First-principles data

With PBEsol on HSE06 geometries, we obtain for Ge on N's site in wurtzite GaN [P63mc] (charge +1, spin 1, about C3v symmetry, nucleus: Ga with 4 N at 1.94 to 1.97 Å, 3.69 Å from the atom with the most spin, mean of 6 alike) (remark: the isotropic part lacks core polarization) a ⁶⁹Ga isotropic hyperfine coupling of -4.26 MHz and a Ga-69 dipolar hyperfine constant A_dip (A∥ = A_iso + 2A_dip) of 0.26 MHz.

With HSE06, we obtain for a Ga vacancy (V_Ga) in monoclinic gallium oxide (charge 0, spin 1/2, on the Ga site with 4 O at a mean 1.84 Å, about C1 symmetry, nucleus: Ga with 4 O at 1.83 to 1.85 Å, 3.98 Å from the atom with the most spin) (remark: this charge is never the stable one; the isotropic part lacks core polarization) a ⁶⁹Ga isotropic hyperfine coupling of 3.41 MHz and a Ga-69 dipolar hyperfine constant A_dip (A∥ = A_iso + 2A_dip) of 0.94 MHz.